Li7Ge2 (Cmmm, #65) by r2SCAN + SOC (remark: The undoped crystal's own electrons and holes change the coefficient by 10 μV/K or more up to 10²¹ per cm³ at 300 K, up to 10²¹ at 600 K and up to 10²¹ at 900 K, and the second set's often at heavier doping and lower temperature too. Those values, of which some even have their sign reversed, hang on the overlap, and on giving electrons and holes the same relaxation time. r2SCAN can close a real gap. HSE06 gives these bands no gap) => intrinsic a-axis conductivity per unit relaxation time (σa/τ) at T = 300 K 84 ×10¹⁸ per Ω m s, intrinsic a-axis conductivity per unit relaxation time (σa/τ) at T = 600 K 85 ×10¹⁸ per Ω m s, intrinsic a-axis conductivity per unit relaxation time (σa/τ) at T = 900 K 85 ×10¹⁸ per Ω m s, intrinsic electrical conductivity in the b direction divided by the relaxation time at 300 K 29 ×10¹⁸ per Ω m s, intrinsic electrical conductivity in the b direction divided by the relaxation time at 600 K 30 ×10¹⁸ per Ω m s, intrinsic electrical conductivity in the b direction divided by the relaxation time at 900 K 32 ×10¹⁸ per Ω m s
ThAs2 (Pnma, #62) by r2SCAN + SOC (remark: The undoped crystal's own electrons and holes change the coefficient by 10 μV/K or more up to 10²⁰ per cm³ at 300 K, up to 10²⁰ at 600 K and up to 10²⁰ at 900 K, and the second set's often at heavier doping and lower temperature too. Those values hang on the overlap, and on giving electrons and holes the same relaxation time. r2SCAN can close a real gap. HSE06 gives these bands no gap) => intrinsic a-axis conductivity per unit relaxation time (σa/τ) at T = 300 K 16 ×10¹⁸ per Ω m s, intrinsic a-axis conductivity per unit relaxation time (σa/τ) at T = 600 K 19 ×10¹⁸ per Ω m s, intrinsic a-axis conductivity per unit relaxation time (σa/τ) at T = 900 K 23 ×10¹⁸ per Ω m s, intrinsic electrical conductivity in the b direction divided by the relaxation time at 300 K 12 ×10¹⁸ per Ω m s, intrinsic electrical conductivity in the b direction divided by the relaxation time at 600 K 16 ×10¹⁸ per Ω m s, intrinsic electrical conductivity in the b direction divided by the relaxation time at 900 K 23 ×10¹⁸ per Ω m s